DFT results

r²SCAN run on rhombohedral Mn3C2 (manganese carbide) (space group R-3c, no. 167) finished: Mn 3d electron count per atom (filled states) = 5.6, band center ε_3d − E_F of occupied Mn states = -2.81 eV, C 2p electron count per atom (filled states) = 3.4, band center ε_2p − E_F of occupied C states = -5.25 eV
r²SCAN run on tetragonal intermetallic Ca5PdIn4 (space group P4/mmm, no. 123) finished: Pd 4d electron count per atom (filled states) = 9.7, band center ε_4d − E_F of occupied Pd states = -2.65 eV, In 5s electron count per atom (filled states) = 1.6, band center ε_5s − E_F of occupied In states = -5.29 eV, In 5p electron count per atom (filled states) = 2.7, band center ε_5p − E_F of occupied In states = -1.59 eV
r2SCAN+U run on tetragonal RbFeF4 (rubidium iron fluoride) (space group P4/mbm, no. 127) finished: Rb 4p electron count per atom (filled states) = 6.0, band center ε_4p − E_VBM of occupied Rb states = -7.72 eV, Fe 3d electron count per atom (filled states) = 5.5, band center ε_3d − E_VBM of occupied Fe states = -5.15 eV, F 2p electron count per atom (filled states) = 5.7, band center ε_2p − E_VBM of occupied F states = -2.25 eV
r2SCAN+U run on monoclinic KNiOs2O8 (potassium nickel osmium oxide) (space group C2/m, no. 12) finished: O 2p electron count per atom (filled states) = 4.8, band center ε_2p − E_F of occupied O states = -4.96 eV
r2SCAN+U run on triclinic CuPd3O6 (copper palladium oxide) (space group P1, no. 1) finished: Cu 3d electron count per atom (filled states) = 9.2, band center ε_3d − E_VBM of occupied Cu states = -4.13 eV, Pd 4d electron count per atom (filled states) = 8.1, band center ε_4d − E_VBM of occupied Pd states = -3.52 eV, O 2p electron count per atom (filled states) = 4.9, band center ε_2p − E_VBM of occupied O states = -4.03 eV
r²SCAN run on hexagonal TiPdSb (titanium palladium antimonide) (space group P-62m, no. 189) finished: Sb 5p electron count per atom (filled states) = 3.7, band center ε_5p − E_F of occupied Sb states = -4.19 eV
r2SCAN+rVV10 run on trigonal CsTlZrCl6 (cesium thallium zirconium chloride) (space group P-31c, no. 163) finished: Cl 3p electron count per atom (filled states) = 5.5, band center ε_3p − E_VBM of occupied Cl states = -1.52 eV
r²SCAN run on orthorhombic HfFeSi (hafnium iron silicide) (space group Pnma, no. 62) finished: Hf 5d electron count per atom (filled states) = 3.3, band center ε_5d − E_F of occupied Hf states = -2.72 eV, Fe 3d electron count per atom (filled states) = 6.8, band center ε_3d − E_F of occupied Fe states = -2.63 eV, Si 3p electron count per atom (filled states) = 3.2, band center ε_3p − E_F of occupied Si states = -3.68 eV
r²SCAN run on La2Ir3Al9 (space group C2/c) finished: Al 3p electron count per atom (filled states) = 2.1, band center ε_3p − E_F of occupied Al states = -3.43 eV
r2SCAN+U+rVV10 run on monoclinic C6H10CoN2O8 (space group C2/c, no. 15) finished: C 2p electron count per atom (filled states) = 2.1, band center ε_2p − E_VBM of occupied C states = -5.62 eV, O 2p electron count per atom (filled states) = 4.9, band center ε_2p − E_VBM of occupied O states = -3.89 eV
r²SCAN run on cubic AlTi3N4 (aluminum titanium nitride) (space group Pm-3m, no. 221) finished: Al 3p electron count per atom (filled states) = 0.8, band center ε_3p − E_F of occupied Al states = -7.32 eV, Ti 3d electron count per atom (filled states) = 2.5, band center ε_3d − E_F of occupied Ti states = -4.29 eV, N 2p electron count per atom (filled states) = 4.3, band center ε_2p − E_F of occupied N states = -5.77 eV
r²SCAN run on hexagonal intermetallic Mg15Bi (space group P-6m2, no. 187) finished: Bi 6s electron count per atom (filled states) = 2.0, band center ε_6s − E_F of occupied Bi states = -11.49 eV, Bi 6p electron count per atom (filled states) = 4.6, band center ε_6p − E_F of occupied Bi states = -3.38 eV
r²SCAN run on K2B12F12·4H2O (space group P-1) finished: O 2p electron count per atom (filled states) = 5.0, band center ε_2p − E_VBM of occupied O states = -3.78 eV, F 2p electron count per atom (filled states) = 5.5, band center ε_2p − E_VBM of occupied F states = -5.13 eV
r²SCAN run on rhombohedral intermetallic Zr2Ru3Bi2 (space group R3m, no. 160) finished: Bi 6p electron count per atom (filled states) = 3.3, band center ε_6p − E_VBM of occupied Bi states = -4.28 eV
r2SCAN+rVV10 run on orthorhombic Ba2YInSe5 (barium yttrium indium selenide) (space group Cmc2_1, no. 36) finished: Se 4p electron count per atom (filled states) = 5.0, band center ε_4p − E_VBM of occupied Se states = -1.58 eV
r²SCAN run on orthorhombic HfNi5P2 (hafnium nickel phosphide) (space group Immm, no. 71) finished: Hf 5d electron count per atom (filled states) = 3.1, band center ε_5d − E_F of occupied Hf states = -3.35 eV, Ni 3d electron count per atom (filled states) = 8.8, band center ε_3d − E_F of occupied Ni states = -2.43 eV, P 3p electron count per atom (filled states) = 3.8, band center ε_3p − E_F of occupied P states = -5.88 eV